Simulation summary

* amorphous InGaZnO_x (In/Ga/Zn molar ratio 10/1/1), O atom (bonded to 2 In and 1 Zn; 1.75 Å from the defect) at interstitial H (charge +1; as a hydroxyl; nearest metals Zn at 2.2 Å, In at 2.5 Å, In at 2.6 Å, In at 2.7 Å and In at 2.9 Å): LAK on r2SCAN geometries (remark: such values missed their lab check; a learned potential made the glass) nuclear quadrupole coupling constant C_Q of ¹⁷O 4.53 MHz
* the gas-phase dissociation P(tBu)Cl2⁻ → PCl2 + tBu⁻: ωB97M-V//ωB97X-D3(BJ) (remark: not checked against measurements) dissociation energy D_0 3.65 eV
* gas-phase reaction Sn(OiPr)2 → SnH(OiPr) + Me2CO: transition-state theory on PBE0-D3(BJ) (remark: not checked against measurements; the saddle lies below the separated products) log10 of the HPL rate constant k∞ in s⁻¹ at 200 °C 1.4, log10 of the HPL rate constant k∞ in s⁻¹ at 300 °C 3.6, log10 of the HPL rate constant k∞ in s⁻¹ at 400 °C 5.1
* amorphous InGaZnO_x (In/Ga/Zn molar ratio 4/2/3), O atom (neighbours Zn at 2.00 Å (which has 5 O), In at 2.10 Å (4 O), In at 2.30 Å (5 O), In at 2.31 Å (5 O); 2.6 Å from the defect) at an O vacancy (charge 0; the missing O was bonded to 1 In, 1 Ga and 1 Zn; nearest metals Ga at 1.6 Å, Zn at 1.7 Å, In at 2.3 Å, In at 3.0 Å and Zn at 3.1 Å): r²SCAN (remark: such values missed their lab check; a learned potential made the glass) nuclear quadrupole coupling constant C_Q of ¹⁷O -3.29 MHz, η (EFG) 0.33